AM05 run on FeB-type titanium monosilicide, +6.75% shear deformation between [001] and [010] finished: D(E) averaged from about 0.2 eV below to about 0.2 eV above E_F = 0.325 states/eV per atom
r²SCAN run on stannite-type AZTS finished: formation energy from the elements = -0.48 eV per atom